Simulation summary

methylated amorphous SiO2 (a model of SiOCH), with 2.8 Si-CH3 and 1.4 OH per nm², carrying the product of O-H* + Ru(EtCp)(dmpd) → O-Ru(EtCp)* + Hdmpd, H2 adsorbed, surface cell area 1.45 nm² by HSE06-D3(BJ)//r2SCAN+rVV10 (remark: not checked against measurements; one patch of a glass that a learned potential made; the precursor's own reaction is doubtful; the slab may have a lower form) → molecular adsorption energy, E(surface + molecule) − E(surface) − E(molecule) -0.53 eV